the gas-phase ligand exchange Nb(CH3)3Cl2 + AlH3 → NbH(CH3)3Cl + AlH2Cl
functional: PBE0-D3(BJ)//ωB97X-D3(BJ)
remark: not checked against measurements
Δ_rH(298 K): 1.9 kJ/mol

gas-phase reaction Al(CH3CH(CH2)CH3)I2 → Al(CH3CHCH2)I2 + CH3
functional: RPBE//PBE0-D3(BJ)
remark: not checked against measurements
Δ_rH(298 K): 275.4 kJ/mol

oxidative addition step Rh(acac)(CO) (g) + CH₄ (g) → RhH(acac)(CH₃)(CO) (g), acac: acetylacetonate
functional: r²SCAN-D4//ωB97X-D3(BJ)
remark: the same calculation in ωB97M-V missed its lab check on transition metals' reaction enthalpies; a species has a lower, rearranged form
Δ_rH(298 K): -53.4 kJ/mol

the gas-phase protolysis AlH(CH3)2 + HCl → Al(CH3)2Cl + H2
functional: r²SCAN-D4//ωB97X-D3(BJ)
Δ_rH(298 K): -168.1 kJ/mol